amorphous Zr56Ti33Bi11 oxide; r²SCAN+rVV10 (remark: a learned potential made the glass); density: 5.442 g/cm³; Young's modulus: 123 GPa; mean coordination of the cations: 6.15; mean bond length: 2.092 Å; formation energy: -3.33 eV/atom
amorphous Si61B39 oxide; r²SCAN+rVV10 (remark: a learned potential made the glass); density: 2.114 g/cm³; Young's modulus: 46.7 GPa; mean coordination of the cations: 3.60; mean bond length: 1.537 Å; formation energy: -2.82 eV/atom
a-Se40Te40Ge20; r²SCAN+rVV10 (remark: a learned potential made the glass); density: 4.859 g/cm³; Young's modulus: 17.0 GPa; mean coordination: 2.42; mean bond length: 2.524 Å; formation energy: -0.0639 eV/atom
amorphous Zn39Ge28W20Ga13 oxide; r²SCAN+rVV10 (remark: a learned potential made the glass); density: 5.341 g/cm³; Young's modulus: 64.1 GPa; mean coordination of the cations: 4.46; mean bond length: 1.884 Å; formation energy: -1.86 eV/atom
amorphous Zr65Cu21Al14; r2SCAN (remark: a learned potential made the glass); density: 6.414 g/cm³; mean coordination: 12.3; mean bond length: 3.042 Å; formation energy: -0.105 eV/atom
Co50Fe36B14 metallic glass (at.%); r2SCAN (remark: a learned potential made the glass); density: 8.064 g/cm³; mean coordination: 12.4; mean bond length: 2.471 Å; formation energy: 0.0289 eV/atom
a-HfOxNy (O:N = 70:30); r²SCAN+rVV10 (remark: a learned potential made the glass); density: 9.791 g/cm³; Young's modulus: 157 GPa; mean coordination of the cations: 6.03; mean bond length: 2.121 Å; formation energy: -3.08 eV/atom
amorphous Zn79W16Hf5 oxide; r²SCAN+rVV10 (remark: a learned potential made the glass); density: 6.387 g/cm³; Young's modulus: 86.1 GPa; mean coordination of the cations: 4.55; mean bond length: 1.975 Å; formation energy: -1.89 eV/atom